DFT results

| Formula | Space group | System | Theory | Mean atomic volume [Å^3/atom] |
|---|---|---|---|---|
| Cd3N2 | P-3m1, #164 | - | vdW-DF3-opt1 | 15 |
| Ga7Bi3As2Sb2 | R3m | - | PET-MAD-S 1.6 (machine-learned potential) | 28 |
| Bi4Sn3O12 | I4/mmm, #139 | - | MACE-MPA-0+D3(BJ) (machine-learned potential) | 14 |
| CdZn3O4 | P-4m2, #115 | biaxial ε_∥ = -2.25%, (001) plane | rSCAN | 13 |